Simulation summary

formula; symmetry; case; method; remark; result
an Al vacancy near the interface of SiO2 on the polar faces of Al0.25Ga0.75N; -; 3.1 Å into the Al0.25Ga0.75N from interface 1, the metal face, (0001), of Al0.25Ga0.75N against SiO2, at a site bonded to 4 N; HSE06 hybrid DFT; "one site in one model; this method missed its lab check"; "ε(0/-1) − E_VBM, Al0.25Ga0.75N 1.29 eV; (0/-1) charge transition level below the CBM of Al0.25Ga0.75N 2.43 eV; E(0/-1) − EV, with EV of amorphous SiO2 2.23 eV; E_CBM(a-SiO2) − ε(0/-1) 5.24 eV"
amorphous In-Ga-Zn oxide (In:Ga:Zn = 3:1:1); -; "O atom (bonded to 3 In and 1 Ga; 3.80 Å from the defect) at interstitial H (charge -1; as H on metal; nearest metals Zn at 1.6 Å, In at 2.0 Å, In at 2.7 Å, Ga at 3.1 Å and In at 3.4 Å)"; r2SCAN meta-GGA; "not checked against measurements; a learned potential made the glass; usually not the lowest form at this charge; without the cell's charged background, about 0.2 eV higher per unit of positive charge; with the core hole its sign may differ"; "O 1s BE shift (initial state only) vs. mean O BE of the defect-free film -0.66 eV; initial-state contribution to the O 1s binding energy shift, referenced to the same atom with no defect present -0.47 eV"
HfO2; -; primary knock-on oxygen atom, monoclinic P2_1/c baddeleyite structure with a < b < c and β = 99°, CN = 4 (Hf), 192-atom cell, 0 K, knock-on about 3° from the direction straight away from one bonded neighbour, 43° off aiming at a bonded neighbour, 129° to [001], line of flight 0.9 Å from the O atom 3.7 Å in front, one MD trajectory after a 35.7 eV recoil; HSE06 on r²SCAN geometries; not checked against measurements; trajectory's peak potential energy above that of the defect-free crystal 25.80 eV
bimolecular gas-phase O-transfer step from Ir(CH2CHCH2)(CO)2 + N2O to IrO(CH2CHCH2)(CO)2 + N2; -; -; ωB97M-V//ωB97X-D3(BJ); -; "Eckart tunnelling factor κ at 100 °C for the highest TS 1.4; Eckart tunnelling factor κ at 200 °C for the highest TS 1.2; Eckart tunnelling factor κ at 300 °C for the highest TS 1.2; Eckart tunnelling factor κ at 400 °C for the highest TS 1.1"
gas-phase dissociation Rh(CO)(PMe3) → Rh(PMe3) + CO; -; -; CCSD(T)//ωB97X-D3(BJ); not checked against measurements; bond dissociation energy D_0 1.78 eV
cubic TaC; Fm-3m; free-standing [110] NW (diameter 1.27 nm), periodic Ta18C18 cell of 36 atoms, current parallel to the wire, at 300 K; PBEsol on rescaled r²SCAN geometries; "not checked against measurements; functionals differ widely on its moments; its moments gain little, and may vanish with more k-points"; "G_ball 9.52 G₀; specific ballistic conductance Gb/A 0.587 ×10¹⁵ S/m²; ballistic G/A as a fraction of the bulk value 0.543; conductivity ratio σ/σ_bulk assuming equal, constant relaxation times 0.211"
the V vacancy on Si-terminated C40 VSi2(10-12); -; ideal cut, lowest-energy termination; RPBE; "not checked against measurements; its lowest form is Si vacancy plus Si on V's site; uses lower magnetic states in which it wasn't relaxed; this ideal face wouldn't be stable in equilibrium"; E_form^eff (T = 300 °C, vs. bulk crystal at exact stoichiometry) 0.98 eV
HfZrO4; Pc; lanthanum dopant on a zirconium site neighboring a vacancy on the oxygen sublattice (La_{Zr}–V_{O}), polar orthorhombic phase, Hf and Zr in alternate (001) planes, charge 0, spin 1/2, on the O site with 1 Hf and 2 Zr at a mean 2.11 Å, about C1 symmetry, nucleus: Zr with 6 O at 2.02 to 2.24 Å, 3.58 Å from the atom with the most spin; HSE06 hybrid DFT; -; Nf↑ − Nf↓ in the atom's PAW sphere 0.001 electrons
the reaction SiHCl3* → SiHCl2* + Cl* on Si-terminated CoSi2(111) precovered with 1.3 iPr-amd per nm²; -; 1.49 nm² cell, iPr-amd: N,N'-diisopropylacetamidinate; rev-vdW-DF2; -; "stretched Si-Cl bond length in the TS geometry (bond breaking) 2.35 Å; magnitude of the TS imaginary frequency with the slab atoms held fixed 98 cm^-1; transition-state net Bader charge of the adsorbate -0.64 e; ZPE correction to the forward barrier -0.05 eV"
cubic HfN; Fm-3m; germanium dopant on a hafnium site (Ge_{Hf}), chemical-potential range limited by precipitation of the pure elements or by vacancies forming spontaneously, without other compounds as competing phases; PBEsol on r²SCAN geometries; not checked against measurements; "solution energy of Ge under Hf-rich conditions, relative to bulk Ge 4.85 eV; solution energy of Ge under N-rich conditions, relative to bulk Ge 2.95 eV"
clean Ru(0001); -; band of the C-H stretch of CH bonded to two C and O (one mode per cell) at the reacting site after the step AlMe2(OiPr) → AlMe(OiPr)* + Me*, cell area 1.0 nm²; DFT (PBEsol); "not checked against measurements; the product may have lower forms"; out-of-plane IR intensity per cell 3.1 km/mol
monoclinic ZrO2; -; scandium dopant on a zirconium site neighboring the hydrogen interstitial (Sc_{Zr}–H_{i}), charge +1, spin 1/2, about C1 symmetry, nucleus: Sc with 7 O at 2.11 to 2.27 Å and 1 H at 2.28 Å, part of the defect, 2.27 Å from the atom with the most spin; r²SCAN on HSE06 geometries; "not checked against measurements; a lower, rearranged state exists"; eQV_zz/h at the ⁴⁵Sc nucleus 9.58 MHz
a-InZnO (In:Zn = 5:1); -; "O atom (bonded to 3 In; to 4 In without the defect; 3.11 Å from the defect) at interstitial H (charge -1; as a hydroxyl; nearest metals Zn at 2.5 Å, In at 2.7 Å, In at 2.9 Å, In at 2.9 Å and In at 3.1 Å)"; LAK on r²SCAN geometries; "such values missed their lab check; a learned potential made the glass; it may ionize in a larger cell; metals trap two of the electrons, and in HSE06 such forms are almost never as stable as charge +1; includes a lasting rearrangement of the glass"; NQCC C_Q for ¹⁷O 2.97 MHz
reaction Rh(CH2CHCH2)(CO)2* → Rh(CH2CHCH2)(CO)* + CO* on Si-terminated MnP-type RhSi(011) (axes b < a < c) precovered with 3.8 N(CH3)2 per nm²; -; surface cell area 1.58 nm²; harmonic transition-state theory on rev-vdW-DF2; "this method missed its lab check on clean surfaces' barriers; may be too fast, as any rise to the separated fragments isn't counted"; "log10 of the rate constant of the forward reaction in s⁻¹ at 200 °C 4.3; log10 of the rate constant of the forward reaction in s⁻¹ at 300 °C 5.9; log10 of the rate constant of the forward reaction in s⁻¹ at 400 °C 7.0; log₁₀ of the reaction probability per gas-surface collision at 300 °C, without blocking by the layer 0.0"
bare GaAs(110); -; "reaction PH3(g) → PH2* + H* (dissociative adsorption; PH2 goes to the Ga atom and H to the Bi atom) at two bonded surface atoms (bare Ga and bare Bi), 1.35 nm² surface cell"; HSE06-D3(BJ)//r²SCAN+rVV10; "r2SCAN+rVV10 missed its lab check on barriers; a higher saddle may lie on the way"; "forward reaction barrier from the adsorbed state 1.68 eV; saddle-point energy relative to the separated reactants 0.74 eV; activation energy of the reverse reaction 0.74 eV"
tetragonal Ru2Al3; I4/mmm; boron interstitial (B_{i}), B in its ground-state site, adjacent to 2 Al and 4 Ru, alpha-rhombohedral boron as the reference state; r²SCAN+rVV10 on rescaled r²SCAN geometries; not checked against measurements; E_sol (no ZPE) 1.02 eV
diamond cubic Si; Fd-3m; Al on Si's site next to interstitial Ni, net spin 1 μB at charge 0 and 0 μB at charge -1; DD-r²SCAN; such values missed their lab check; "relaxation energy in charge state 0, from the equilibrium geometry of charge state -1 0.11 eV; Huang–Rhys factor on the q = 0 potential energy surface, starting from the q = -1 structure 9.3; effective vibrational quantum ħΩ at charge 0 along the generalized coordinate Q between charge states 0 and -1 12 meV; relaxation energy in charge state -1, from the equilibrium geometry of charge state 0 0.10 eV; Huang–Rhys factor on the q = -1 potential energy surface, starting from the q = 0 structure 8.9; effective vibrational quantum ħΩ at charge -1 along the generalized coordinate Q between charge states 0 and -1 12 meV"
α-Al2O3; R-3c; P on Al's site, charge -4, C1 symmetry, atom: the defect's P, with 2 O and 2 Al as neighbours; RPBE at r²SCAN's lattice; -; Einstein frequency along the stiffest axis (all other atoms fixed) 454 cm^-1
B1 MgO; -; aluminum dopant on a magnesium site neighboring a gallium dopant on a magnesium site (Al_{Mg}–Ga_{Mg}), lowest formation energy configuration for each q; r2SCAN meta-GGA; not checked against measurements; "defect relaxation volume for q = 0 9.7 Å³; (dE_f/dε_∥)_min over orientations, (001) biaxial strain, tension positive, q = 0 -144 meV/%; largest (most positive or least negative) strain derivative of the formation energy among defect orientations, (001) biaxial tension, q = 0 -139 meV/%; strain sensitivity of the defect formation energy under [110] uniaxial tensile stress, signed minimum over orientations (q = 0) -98 meV/%; highest slope of formation energy vs. tensile strain among defect orientations, uniaxial stress along [110], charge 0 -38 meV/%"
Zn solute at the Σ13 (510)/[001] symmetrical tilt grain boundary of fcc Cu; -; solute on the Cu site 1.9 Å away from the interface plane, boundary area of 0.98 nm² per solute atom; r2SCAN meta-GGA; this method missed its lab check; ΔE_seg (bulk Cu substitutional reference, negative = exothermic segregation) -0.06 eV
the reaction ZrCp2Cl* + Al(CH3)3Cl* → Zr(CH3)Cp2Cl* + Al(CH3)2Cl* on Al-terminated D023-ZrAl3(110); -; -; optB88-vdW//rev-vdW-DF2; this method puts whole depositions too far uphill; ΔrE for separately adsorbed species 0.04 eV
zero-bias junction of FE ZrO2(001) (Pca2_1) with Ti-terminated TiN(111) on both sides; -; 8 cation planes thick, rock-salt TiN strained to fit the film, abrupt single-domain model, polarization counted from cubic fluorite, with 1/2 N added for each outermost cation at its top interface, polarized toward the top interface, at the interface that the polarization points toward; r²SCAN+rVV10; "not checked against measurements; the film reconstructed here"; "areal density of O(film)–Ti(electrode) contacts 22.5 per nm²; minimum distance between O in the film and Ti in the electrode 2.06 Å; mean contact distance d(O_film–Ti_electrode) 2.15 Å; areal density of N(film)–Ti(electrode) contacts 11.3 per nm²; minimum distance between N in the film and Ti in the electrode 2.08 Å; mean contact distance d(N_film–Ti_electrode) 2.15 Å"
NbCl5 adsorbed on the Si-terminated (10-12) face of NbSi2 after preadsorption of 6.5 CH3 species per nm²; -; surface cell area 1.53 nm²; rev-vdW-DF2; "the surface itself rearranges; includes a transfer of charge that depends on the cell, and is probably overstated; may include a further rebuilding of the surface"; longest Nb–Cl bond in the adsorbed species 2.37 Å
monoclinic (P21/c) Hf0.5Zr0.5O2 with Pr on 12.5% of the cation sites and compensating vacancies on 3.12% of the O sites; -; stress-free, one quasi-random Hf14Zr14Pr4O62 cell; DFT (PBEsol); not checked against measurements; mean high-frequency relative permittivity 5.02
4H-SiC; -; silicon antisite on the carbon site neighboring the oxygen interstitial (Si_{C}–O_{i}), at the k site of C, total magnetic moment 1 μ_B for q = +3 and 0 μ_B for q = +2; r2SCAN meta-GGA; "one charge is never the lowest (negative U); one charge would lose its carrier to a band"; "configuration-coordinate difference ΔQ between the q = +3 and q = +2 equilibrium geometries 1.38 amu^½ Å; maximum atomic displacement between charge states +3 and +2 0.19 Å"
orthorhombic Si2N2O; Cmc21; carbon dopant on a nitrogen site neighboring a carbon dopant on a nitrogen site (C_{N}–C_{N}), lowest formation energy configuration for each q; HSE06 hybrid DFT; not checked against measurements; "change in charged-state formation energy at EF = VBM, q = +2, hydrostatic ΔV/V = -1.5% 43 meV; change in charged-state formation energy at EF = VBM, q = +2, hydrostatic ΔV/V = +1.5% -74 meV; strain-induced shift in formation energy under -2% in-plane biaxial strain on (001), q = +2, EF = E_VBM -352 meV; strain-induced shift in formation energy under +2% in-plane biaxial strain on (001), q = +2, EF = E_VBM 68 meV; change in defect formation energy at -1% strain under uniaxial stress along [100], charge state +2, Fermi level at the VBM 27 meV; change in defect formation energy at +1% strain under uniaxial stress along [100], charge state +2, Fermi level at the VBM -32 meV"
A-La2O3; -; cobalt dopant on a lanthanum site (Co_{La}), charge -1, spin 3/2, about C3v symmetry, nucleus: O with 1 Co at 2.00 Å and 3 La at 2.43 to 2.49 Å, 2.0 Å from the atom with the most spin, mean of 3 alike; HSE06 hybrid DFT; -; "¹⁷O hyperfine coupling (Axx + Ayy + Azz)/3 -8.36 MHz; anisotropic ¹⁷O hyperfine coupling constant b (A∥ = a + 2b) 1.70 MHz; electric quadrupole interaction constant eQV_zz/h of O-17 -2.14 MHz; η_EFG 0.01; spin density integrated over the atom's Voronoi cell 0.060 electrons; l = 0 projected spin population in the atom's PAW sphere 0.003 electrons"
orthorhombic MgZnO2; Pmc21; chlorine dopant on an oxygen site (Cl_{O}), ordered alloy, Wyckoff position 2a, neighbors: 2 Mg + 2 Zn, mean distance 1.98 Å, optimal growth conditions for incorporation on this site, element-referenced chemical potentials Cl: -2.07 eV, O: -3.28 eV; r²SCAN with HSE06 band edges + a hydrogenic model with r²SCAN's band mass; "the host itself is unstable; the chemical potentials are unsure; not converged with the cell's size; not checked against measurements"; defect formation energy of the 0 charge state for EF at the valence band edge 1.74 eV
a-InGaZnO (In:Ga:Zn = 5:1:6); -; "Zn atom (bonded to 4 O; 2.83 Å from the defect) at an O vacancy holding one H (charge +1; as H on metal; the missing O was bonded to 2 In and 2 Zn; nearest metals Zn at 1.7 Å, In at 2.0 Å, In at 2.6 Å, Zn at 2.8 Å and Zn at 3.0 Å)"; r2SCAN meta-GGA; "such values missed their lab check; a learned potential made the glass"; "⁶⁷Zn quadrupole coupling C_Q (eQV_zz/h) 43.5 MHz; quadrupolar asymmetry 0.39"
protonolysis reaction SiF(CH3)3(g) + HF(g) → SiF2(CH3)2(g) + CH4(g); -; -; transition-state theory with Eckart tunneling on ωB97M-V//ωB97X-D3(BJ); this method missed its lab check on rates; "common logarithm of the high-pressure limiting rate coefficient in cm³ molecule⁻¹ s⁻¹ at 100 °C -30.3; common logarithm of the high-pressure limiting rate coefficient in cm³ molecule⁻¹ s⁻¹ at 200 °C -26.7; common logarithm of the high-pressure limiting rate coefficient in cm³ molecule⁻¹ s⁻¹ at 300 °C -24.4; common logarithm of the high-pressure limiting rate coefficient in cm³ molecule⁻¹ s⁻¹ at 400 °C -22.7"
reaction [Pb(H3SiO4)(H2O)3]⁺(aq) ⇌ [Pb(H3SiO4)(OH)(H2O)2](aq) + H⁺(aq); -; ligand, in any protonation state: silicate; PBE0-D3(BJ)/SMD//B3LYP-D4 with no outer waters and a literature proton hydration energy; "the same calculation in ωB97M-V/SMD missed its lab check; the method's mean absolute error on like measurements is 4.1 log units"; dissociation constant (pKa, 25 °C) 8.2
a-GaZnO (Ga:Zn = 5:1); -; "O atom (bonded to 2 Ga and 1 Zn; 3.59 Å from the defect) at interstitial H (charge +1; as a hydroxyl; nearest metals Ga at 2.5 Å, Ga at 2.5 Å, Ga at 2.8 Å, Zn at 3.1 Å and Zn at 3.3 Å)"; HSE06 on r²SCAN geometries; "such values missed their lab check; a learned potential made the glass"; NQCC C_Q for ¹⁷O 5.90 MHz